- WTbB₄ (Pbam, no. 55), at 600 K: r2SCAN meta-GGA ω at 50% κph accumulation (100 nm grains) 106 cm-1, ω at 90% κph accumulation (100 nm grains) 406 cm-1
- CuCr₃P₄O₁₆ (Pm, no. 6), at 600 K: r2SCAN+U ω at 50% κph accumulation (100 nm grains) 90 cm-1, ω at 90% κph accumulation (100 nm grains) 184 cm-1
- CuNd₂RbS₄ (Cmcm, no. 63), at 300 K: r2SCAN meta-GGA ω at 50% κph accumulation (100 nm grains) 51 cm-1, ω at 90% κph accumulation (100 nm grains) 110 cm-1
- Mn₆SrO₁₁ (Cmc2₁, no. 36), at 300 K: r2SCAN+U ω at 50% κph accumulation (100 nm grains) 82 cm-1, ω at 90% κph accumulation (100 nm grains) 285 cm-1